Calculated properties

a free-standing (101) film of 8 cation layers cut from polar orthorhombic (Pca21) Hf0.5Zr0.5O2, polar axis c, Hf and Zr in alternate planes, at +3% biaxial strain, bare / r2SCAN+rVV10 (remark: not checked against measurements; it may have no barrier to the lower form; only metastable) / mean M–(μ_2-O) bond distance on the face with positive bound charge: 2.01 Å / average Bader charge on O atoms bonded to 2 cations at the positively polarized surface: -1.27 e / mean M–(μ_3-O) bond distance on the face with positive bound charge: 2.12 Å / average Bader charge on O atoms bonded to 3 cations at the positively polarized surface: -1.33 e
free-standing slab model of the (011) surface of polar orthorhombic Pmn2_1 HfO2 containing 5 cation layers, hkl for a 3.4 × 5.1 × 3.8 Å cell, ε_biax = +1.5%, bare / r2SCAN+rVV10 (remark: not checked against measurements) / mean M–(μ_2-O) bond distance on the face with positive bound charge: 2.03 Å / average Bader charge on O atoms bonded to 2 cations at the positively polarized surface: -1.30 e / mean M–(μ_3-O) bond distance on the face with positive bound charge: 2.18 Å / average Bader charge on O atoms bonded to 3 cations at the positively polarized surface: -1.34 e / mean M–(μ_4-O) bond distance on the face with positive bound charge: 2.20 Å / average Bader charge on O atoms bonded to 4 cations at the positively polarized surface: -1.33 e
vacuum-separated ZrO2 (010) slab containing 6 cation layers and constructed from the monoclinic structure (space group P21/c), pristine surfaces, ε_biaxial = -1.5% / r2SCAN+rVV10 (remark: not checked against measurements) / average bond length d_avg of surface O coordinated to 2 metal atoms: 1.98 Å / average net atomic charge (Bader) of surface oxygen with 2 cation neighbors: -1.24 e / average bond length d_avg of surface O coordinated to 4 metal atoms: 2.22 Å / average net atomic charge (Bader) of surface oxygen with 4 cation neighbors: -1.38 e